Calculated properties

[PET-OMAD-S (machine-learned potential)] cubic MgCd2 intermetallic (Fd-3m), in the MgZn2 lattice: longitudinal acoustic velocity (polycrystalline average) = 6.002 km/s, polycrystalline transverse sound velocity = 2.833 km/s, Debye temperature from elastic constants = 377.6 K
[PBE] cubic ordered Sn0.5Ge2.5N4 (F-43m), +1.6% [001] uniaxial strain: calculated smallest valence-to-conduction band gap at the same k-point = 1.326 eV
[PBE] trigonal magnesium zinc oxide MgZn2O3 (P3m1), (0001) in-plane biaxial strain of +1.5%: unit-cell parameter a = 3.344 Å, c = 15.49 Å, crystal density = 4.495 g/cc, average nearest-neighbor distance = 2.009 Å, minimum distance from Mg to its nearest neighbors = 2.001 Å, longest Mg bond length in the first coordination shell = 2.008 Å
[LDA] LiScO2 (P63/mmc): crystal density = 2.896 g/cc, average nearest-neighbor distance = 1.834 Å, unit-cell parameter a = 3.154 Å, c = 11.17 Å, mean Sc-site bond distance (CN = 6) = 2.101 Å
[CHGNet 0.3.0 (machine-learned potential)] tetragonal PdFe intermetallic (P4/mmm), in the NiFe lattice: Hill-averaged shear modulus GH = 83.54 GPa, isotropic Young's modulus in the Voigt–Reuss–Hill (VRH) scheme = 237.0 GPa, elastic stiffness coefficient c11 = 795.2 GPa, elastic stiffness coefficient c12 = 292.1 GPa, elastic stiffness coefficient c13 = 423.8 GPa, elastic stiffness coefficient c33 = 533.5 GPa
[SevenNet-l3i5 (machine-learned potential)] PbSi2C2Sn (P3m1): E_f = 0.44 eV/atom
[SevenNet-0 (machine-learned potential)] trigonal magnesium cadmium zinc sulfide MgCdZn2S4 (P3m1): E_f = -0.90 eV/atom
[PBE+D3(BJ)] trigonal Sn3SSe5 (P3m1), (0001) in-plane biaxial strain of +1%: strain energy per atom = 1.736 meV atom⁻¹, half-trace of the in-plane stress tensor (compression negative) = 1.102 GPa
[r²SCAN+rVV10] Pb2CdF6 (I4/mmm): average electron effective mass = 0.48 m₀
[rigid-ion Morse (force field)] cubic perovskite magnesium titanate: Hill-averaged shear modulus GH = 103.0 GPa, isotropic Young's modulus in the Voigt–Reuss–Hill (VRH) scheme = 257.7 GPa, elastic stiffness coefficient c11 = 295.1 GPa, elastic stiffness coefficient c12 = 111.1 GPa, elastic stiffness coefficient c44 = 111.1 GPa, Hill-averaged Poisson ratio = 0.251
[PBEsol] trigonal GaAl2BN4 (P3m1), at 12 GPa: mean atomic volume = 9.1 Å³ per atom
[PET-OMat-S+D3(BJ) (machine-learned potential)] ZrPtS2Se2, sheet, +1.5% uniaxial strain in its plane, at right angles to a shortest lattice vector: strain energy per atom = 1.107 meV atom⁻¹, σ2D (uniaxial, tensile positive) = 0.704 N/m